According to HSE06, tetragonal LaAgOSe (space group P4/nmm) has a theoretical least direct gap of 2.17 eV and a theoretical band gap with spin-orbit coupling of 2.08 eV.

At the HSE06 level, monoclinic C₁₂H₁₁BrO₂ (space group P2₁) shows a theoretical least direct gap of 4.37 eV and a theoretical band gap with spin-orbit coupling of 4.32 eV.

According to HSE06, NaHgAuSe2 (space group Pccm) has a theoretical least direct gap of 2.29 eV, a theoretical band gap with spin-orbit coupling of 1.97 eV and a theoretical least direct gap with spin-orbit coupling of 2.26 eV.

According to HSE06, tetragonal Ba₂CeMoO₆ (space group I4/m) has a theoretical least direct gap of 1.31 eV.

At the r2SCAN level, monoclinic Ca₄NdO(BO₃)₃ (space group Cm) (remark: 4f levels left out) shows a theoretical least direct gap of 5.02 eV.

According to r2SCAN+rVV10, tetragonal CuAlAt₄ (space group I4̄) has a theoretical least direct gap of 1.96 eV, a theoretical band gap with spin-orbit coupling of 1.30 eV and a theoretical least direct gap with spin-orbit coupling of 1.30 eV.

According to r2SCAN+rVV10, orthorhombic C₄H₄N₆ (space group Fdd2) has a theoretical least direct gap of 4.69 eV.

At the HSE06 level, orthorhombic TlBa₄SbO₈ (space group Cmmm) shows a theoretical least direct gap of 3.74 eV, a theoretical band gap with spin-orbit coupling of 3.27 eV and a theoretical least direct gap with spin-orbit coupling of 3.73 eV.

At the HSE06 level, monoclinic Na₂Sc₂NpSe₆ (space group C2/m) shows a theoretical least direct gap of 2.41 eV.

According to HSE06, LBO (LiB3O5) (space group Pna21) has a theoretical least direct gap of 8.35 eV and a theoretical band gap with spin-orbit coupling of 8.35 eV. Measurements on LiB3O5 (Pna21) find an optical gap of 8.0 eV (single crystal, absorption edge at 155 nm) and a band gap of 7.78 eV (298 K, direct).

At the HSE06 level, monoclinic SrAcGaS₄ (space group P2₁/m) shows a theoretical least direct gap of 2.96 eV, a theoretical band gap with spin-orbit coupling of 2.69 eV and a theoretical least direct gap with spin-orbit coupling of 2.96 eV.

At the HSE06 level, monoclinic Li₄Ni₃Mn(PO₄)₄ (space group Pm) shows a theoretical least direct gap of 4.28 eV.

According to r2SCAN+U, triclinic Li₃Cr₂(PO₄)₂F₂ (space group P1̄) has a theoretical least direct gap of 1.25 eV.

According to HSE06, orthorhombic Mg₃MnSe₄ (space group Pmn2₁) has a theoretical least direct gap of 3.42 eV.

According to r2SCAN+rVV10, orthorhombic RbCa₂Cl₅ (space group Immm) has a theoretical least direct gap of 5.33 eV.

At the HSE06 level, triclinic niobium pentabromide (space group P1̄) shows a theoretical least direct gap of 2.50 eV, a theoretical band gap with spin-orbit coupling of 2.27 eV and a theoretical least direct gap with spin-orbit coupling of 2.36 eV. In the lab, NbBr5 (phase not stated) shows a band gap of 2.0 eV.